Compound, Space group, Functional, Electron mean free path λ at 300 K (r2SCAN) [nm]
rhombohedral ordered ScSe0.2S0.8, R-3m, "phonons alone in r²SCAN, at 300 K", 2.4
Pd8Au2Al, C2/m, "phonons alone in r²SCAN, at 300 K", 12.6
monoclinic Zr5N2, C2/c, "phonons alone in r²SCAN, at 300 K", 3.0
orthorhombic ZrNbSi, Pnma, "phonons alone in r²SCAN, at 300 K", 5.6
rhombohedral Nd5Th3P8, R-3m, "phonons alone in r²SCAN, at 300 K", 12.7
La7Ni16, I-42m, "phonons alone in r²SCAN, at 300 K", 2.4
tetragonal ordered Mg0.5Zn0.5Ga, P4/mmm, "phonons alone in r²SCAN, at 300 K", 10.1
Sc6N5, C2/m, "phonons alone in r²SCAN, at 300 K", 14.4
hexagonal LaAu2Al3, P6/mmm, "phonons alone in r²SCAN, at 300 K", 15.1
monoclinic Ca3Ag4Al7, C2/m, "phonons alone in r²SCAN, at 300 K", 8.0
Au3Tl2Te2, I213, "phonons alone in r²SCAN, at 300 K", 5.5
NiAs-type CuSn, P63/mmc, "phonons alone in r²SCAN, at 300 K", 16.2
orthorhombic Pr3Mg4Tl4, Immm, "phonons alone in r²SCAN, at 300 K", 9.5
orthorhombic Ir2HfSi, Cmcm, "phonons alone in r²SCAN, at 300 K", 3.4
tetragonal NdCd6, P4/mmm, "phonons alone in r²SCAN, at 300 K", 3.2
Lu3Pt2Ga9, Imm2, "phonons alone in r²SCAN, at 300 K", 4.5
orthorhombic TiTaSi, Fddd, "phonons alone in r²SCAN, at 300 K", 3.9
rock salt NbC, Fm-3m, "phonons alone in r²SCAN, at 300 K", 3.2
orthorhombic ScPtZn, Cmcm, "phonons alone in r²SCAN, at 300 K", 9.9
tetragonal ScHf2Sb, P42/mmc, "phonons alone in r²SCAN, at 300 K", 2.0
orthorhombic Zr4CuO2, Cmcm, "phonons alone in r²SCAN, at 300 K", 3.6
orthorhombic Ho3Cu4Ge4, Immm, "phonons alone in r²SCAN, at 300 K", 15.9
orthorhombic La3B2N4, Immm, "phonons alone in r²SCAN, at 300 K", 14.7
hexagonal AlHf4N3, P63/mmc, "phonons alone in r²SCAN, at 300 K", 5.9
orthorhombic ScTi2N3, Immm, "phonons alone in r²SCAN, at 300 K", 4.9
orthorhombic La2Rh, Pnma, "phonons alone in r²SCAN, at 300 K", 2.1
orthorhombic Pr2Au3In5, Cmc21, "phonons alone in r²SCAN, at 300 K", 5.1
orthorhombic Nd2Co3Al9, Cmcm, "phonons alone in r²SCAN, at 300 K", 6.1
Zr2SnC MAX phase, -, "phonons alone in r²SCAN, at 300 K", 9.2
tetragonal Cu4Zn3Ga2, P4/mmm, "phonons alone in r²SCAN, at 300 K", 13.5
Ti2AlSi3, Amm2, "phonons alone in r²SCAN, at 300 K", 11.7
monoclinic Sc2Zr3N4, C2/m, "phonons alone in r²SCAN, at 300 K", 5.9